[HSE06 + one-dimensional multiphonon theory] cubic CeO2, substitutional Sc impurity at the Ce site, net spin 2 μB at charge +1 and 1 μB at charge 0 (remark: the same atoms are lower as another defect; the carrier changes its orbital on the way; from an extrapolated curve; other routes probably dominate; such values missed their lab check badly, and real capture can be far faster): electron capture cross section by direct multiphonon emission at 300 K for the defect in charge state +1 = 2.3e-20 cm², electron capture cross section by direct multiphonon emission at 150 K for the defect in charge state +1 = 1.9e-21 cm², electron capture cross section by direct multiphonon emission at 450 K for the defect in charge state +1 = 1.7e-19 cm², electron capture coefficient Cn at 300 K by direct multiphonon capture, initial charge state +1 = 1.3e-13 cm³/s, activation energy of the electron capture cross-section near 300 K, charge state +1 = 0.12 eV
[HSE06] corundum (Al2O3), substitutional Mn impurity at the Al site, charge -1, spin 5/2, about C3 symmetry, nucleus: Al with 6 O at 1.80 to 2.00 Å, 3.16 Å from the atom with the most spin, mean of 3 alike (remark: the isotropic part lacks core polarization): smallest-magnitude principal component of A(²⁷Al) = 0.55 MHz, intermediate-magnitude principal component of A(²⁷Al) = 0.71 MHz, ²⁷Al principal hyperfine constant Aii (largest in magnitude) = 2.52 MHz
[CCSD(T)//ωB97X-D3(BJ)] gas-phase dissociative ionization e⁻ + BMe2(tBu) → BMe(tBu)⁺ + CH3 + 2 e⁻ (remark: not checked against measurements): thermodynamic threshold (T = 0 K) = 10.23 eV
[PBEsol on HSE06 geometries] wurtzite GaN (#186), Cd-Zn pair (Cd_Ga–Zn_Ga), charge 0, spin 1, about C1 symmetry, nucleus: Ga with 4 N at 1.93 to 1.95 Å, 1.93 Å from the atom with the most spin, mean of 2 alike: Voronoi spin population of the atom = 0.002 electrons
[r²SCAN] alpha-SnO (#129), vacancy-H pair (V_O–H_i), charge +1, Cs but nearly D2d symmetry, atom: the defect's H, with 4 Sn and 4 O as neighbours (remark: the H fills the vacancy): on-site force constant along the stiffest axis (all other atoms fixed) = 2.68 eV/Å², on-site force constant along the intermediate principal axis (all other atoms fixed) = 2.55 eV/Å², smallest eigenvalue of the on-site force-constant matrix with all other atoms held fixed = 0.64 eV/Å², decrease in harmonic zero-point energy on replacing hydrogen with deuterium = 37 meV
[HSE06 on r²SCAN geometries] amorphous In-Ga-Zn oxide (In:Ga:Zn = 1:3:2), H atom (neighbours Ga at 1.55 Å (which has 3 O); nearest O at 2.48 and 2.64 Å) at an O vacancy with one H 3.8 Å away (charge -1; as H on metal; the missing O was bonded to 3 Ga; the metals nearest to the vacant site are Ga at 1.4 Å, In at 2.1 Å, Zn at 2.4 Å, Ga at 3.3 Å and Ga at 3.4 Å) (remark: such values missed their lab check, which had only other elements; a learned potential made the glass; metals trap two of the electrons, and in HSE06 such forms are almost never as stable as charge +1): ²H NMR quadrupolar coupling parameter C_Q = 0.075 MHz, EFG asymmetry parameter η = 0.09
[LAK on r²SCAN geometries] amorphous form of Ga2O3, Ga atom (neighbours O at 1.86, 1.89 and 1.92 Å; nearest metal Ga at 2.82 Å; 3.09 Å from the defect) with the most spin in its sphere at an O vacancy holding one H (charge 0; as H on metal; the missing O was bonded to 3 Ga; nearest metals Ga at 1.8 Å, Ga at 2.3 Å, Ga at 2.8 Å, Ga at 3.1 Å and Ga at 3.6 Å) (remark: not checked against measurements; a learned potential made the glass; the isotropic part lacks core polarization; this form is never the stable one in HSE06): isotropic component of the ⁶⁹Ga hyperfine coupling tensor = 3904 MHz, principal hyperfine parameter Aii(⁶⁹Ga), smallest by absolute value = 3826 MHz, ⁶⁹Ga hyperfine tensor eigenvalue of second-largest magnitude = 3828 MHz, principal ⁶⁹Ga HFCC (largest in magnitude) = 4058 MHz
[r²SCAN+rVV10//rev-vdW-DF2] the reaction ZrCl4(g) + 4 SiH3N(CH3)2(g) → ZrSi2(s) + 4 CH3NCH2(g) + 2 SiCl2(g) + 8 H2(g) (remark: this method missed its lab check, putting depositions too far uphill): electronic energy change of the reaction, ΔE = 10.11 eV, reaction free energy at 200 °C with each gas at 1 bar = 3.69 eV, reaction free energy at 300 °C with each gas at 1 bar = 2.57 eV, reaction free energy at 400 °C with each gas at 1 bar = 1.44 eV
[r²SCAN+rVV10] InGaZnO4 (amorphous, OH coverage 6.9 nm⁻²), reaction O-H* + GaMe3 → O-GaMe2* + CH4 (first ligand exchange), 1.16 nm² cell (remark: one patch of a glass that a learned potential made): position of the slab's highest filled level on the vacuum scale following the reaction and release of any volatile product = -6.00 eV, vacuum-aligned lowest empty level of the slab after reaction and purge of any gaseous product = -4.17 eV, difference in surface-normal dipole per cell, reacted surface without any gaseous product minus the step's starting surface (positive towards the vacuum) = -0.11 e Å
[r²SCAN] amorphous gallium zinc oxide with an atomic Ga:Zn ratio of 2:1, O atom (bonded to 2 Ga and 1 Zn; 3.71 Å from the defect) at an O vacancy (charge 0; the missing O was bonded to 2 Ga and 1 Zn; nearest metals Ga at 1.5 Å, Ga at 1.6 Å, Zn at 3.3 Å, Ga at 3.3 Å and Ga at 3.5 Å) (remark: not checked against measurements; a learned potential made the glass; with the core hole its sign may differ): initial-state O 1s core-level binding energy shift relative to the O average in the defect-free film = 0.27 eV, initial-state oxygen 1s core-electron binding energy minus that of the same atom without the defect = 0.09 eV
[HSE06] missing oxygen atom with 2 added hydrogen atoms near the interface of o-Hf0.5Zr0.5O2(100) on a-Al2O3, 0.0 Å into the amorphous Al2O3 from interface 1 (remark: one site in one model; not checked against measurements): binding energy (positive if bound) relative to 2 separate atoms of interstitial H 6.5 Å into the orthorhombic Hf0.5Zr0.5O2 (Fermi level at the CBM of orthorhombic Hf0.5Zr0.5O2) = 0.71 eV
[PBEsol on HSE06 geometries] zircon (ZrSiO4), P-Y pair (P_Si–Y_Zr), charge +1, spin 1/2, about Cs symmetry, nucleus: O with 1 Si at 1.63 Å and 2 Zr at 2.15 to 2.27 Å, 2.72 Å from the atom with the most spin, mean of 2 alike: isotropic ¹⁷O hyperfine constant A_iso = -2.55 MHz, anisotropic ¹⁷O hyperfine coupling constant b (A∥ = a + 2b) = -7.48 MHz, quadrupolar coupling constant χ of oxygen-17 = -2.29 MHz, Voronoi spin population of the atom = 0.047 electrons
[RPBE//r²SCAN+rVV10] Si(100)-2×1 slab with one OH on every dimer atom on one side of the row and one H on every dimer atom on the other, reaction O-H* + O-Ti(NMe2)3* → (O)2Ti(NMe2)2* + HNMe2 (later ligand exchange; following O-H* + Ti(NMe2)4 → O-Ti(NMe2)3* + HNMe2; the grafted Ti is bonded to one O of the surface), 1.18 nm² cell (remark: r2SCAN+rVV10 missed its lab check on barriers; may be largely strain; the saddle covers only part of the step): energy barrier = 0.24 eV, reverse barrier from the adsorbed products = 0.42 eV, overall kinetic barrier (largest E_later − E_earlier over all pairs of states, counting desorption) = 0.24 eV
[TASK] O vacancy close to the o-HfO2(100)/a-SiO2 heterointerface, 0.4 Å into the orthorhombic HfO2 from interface 2, at a site bonded to 2 Hf (remark: one site in one model; a metastable level in HSE06; the same calculation in HSE06 missed its lab check): ε(+2/+1) − E_VBM (orthorhombic HfO2) = 4.25 eV, ε(+1/0) − E_VBM (orthorhombic HfO2) = 4.12 eV, ε(0/-1) − E_VBM (orthorhombic HfO2) = 5.10 eV, ε(-1/-2) − E_VBM (orthorhombic HfO2) = 4.83 eV
[LDA] antipolar orthorhombic HfO2 (space group Pbca) in which gadolinium and silicon substitute for 12.5% and 6.25% of the cations, respectively, and 3.12% of the oxygen sites are left empty to compensate, stress-free, one quasi-random Hf26Gd4Si2O62 cell (remark: not checked against measurements): smallest pseudocubic lattice constant = 4.992 Å, intermediate pseudocubic lattice parameter = 5.015 Å, longest pseudocubic lattice parameter = 5.223 Å
[r²SCAN] amorphous gallium zinc oxide with an atomic Ga:Zn ratio of 1:1, Zn atom (neighbours O at 1.87, 1.94 and 1.96 Å; nearest metal Zn at 2.85 Å; 2.32 Å from the defect) at interstitial H (charge +1; as a hydroxyl; nearest metals Zn at 2.3 Å, Zn at 2.3 Å, Ga at 2.4 Å, Zn at 2.5 Å and Ga at 3.0 Å) (remark: not checked against measurements; a learned potential made the glass; without the cell's charged background, about 0.2 eV higher per unit of positive charge; with the core hole its sign may differ): initial-state Zn 1s core-level binding energy shift relative to the Zn average in the defect-free film = 1.09 eV, initial-state zinc 1s core-electron binding energy minus that of the same atom without the defect = 0.71 eV